Calculated properties

compound	symmetry	functional	remark	hole mass (harmonic mean over directions) [m_e]
Rb2SrCaBr6	P21/c	DFT-PBE	doubtful	1.524